According to r²SCAN+rVV10, Rb9O2 (P21/m) has an electrons per atom (filled shells, Rb 4p) of 6.0, a band centre from the Fermi level (filled shells, Rb 4p) of -12.93 eV, an electrons per atom (filled shells, O 2p) of 5.4 and a band centre from the Fermi level (filled shells, O 2p) of -1.82 eV.